Computed values

crystal; symmetry; case; theory; remark; isotropic hyperfine constant a(²⁹Si) [MHz]; anisotropic HF interaction constant b for ²⁹Si (defined by A∥ = a + 2b) [MHz]
4H-SiC; P63mc; Mg on Si's site next to P on Si's site, 4H polytype, charge 0, spin 1/2, on the quasi-cubic site of Si and the quasi-cubic site of Si, about C1 symmetry, nucleus: Si with 4 C at 1.85 to 1.89 Å, 1.85 Å from the atom with the most spin; HSE06; the isotropic part lacks core polarization; 29.2; 0.46